When Mg8Ni2Rh [C2/m] is calculated with r²SCAN, the nearest neighbours (Mg–Ni) is 2.61 Å and the nearest neighbours (Mg–Rh) is 2.68 Å.

When YAg2CuF8 [P-1] is calculated with r2SCAN+U, the nearest neighbours (Cu–F) is 1.87 Å, the nearest neighbours (Y–F) is 2.21 Å and the nearest neighbours (Ag–F) is 2.23 Å.

We ran r2SCAN+rVV10 on Bi3Te8Tl3Zr [R-3m] and found that its nearest neighbours (Zr–Te) is 2.96 Å, its nearest neighbours (Bi–Te) is 3.13 Å and its nearest neighbours (Tl–Te) is 3.34 Å.

When MnSn2Y6 [P-62m] is calculated with r²SCAN, the nearest neighbours (Y–Mn) is 2.98 Å and the nearest neighbours (Y–Sn) is 3.18 Å.

When AsP2Rb2 [Fmmm] is calculated with r2SCAN+rVV10, the nearest neighbours (P–P) is 2.15 Å, the nearest neighbours (As–P) is 2.28 Å and the nearest neighbours (Rb–P) is 3.50 Å.

When chromium tantalate [P21/c] is calculated with r2SCAN+U, the nearest neighbours (Ta–O) is 1.95 Å and the nearest neighbours (Cr–O) is 1.99 Å.

We ran r²SCAN on Cu4In7La3 [C2/m] and found that its nearest neighbours (Cu–In) is 2.64 Å and its nearest neighbours (La–Cu) is 3.21 Å.

We ran r2SCAN+rVV10 on AsLa2Te [R-3m] and found that its nearest neighbours (La–As) is 3.05 Å and its nearest neighbours (La–Te) is 3.28 Å.